DFT results

SiO$_2$, film with its surfaces parallel to the (0001) planes, thickness: approx. 7 Å
functional: LDA
electron affinity: 5.33 eV

W2Mo2S5Se3 (Cm), sheet, 1 layer
functional: PBE
remark: doubtful
electron affinity: 3.71 eV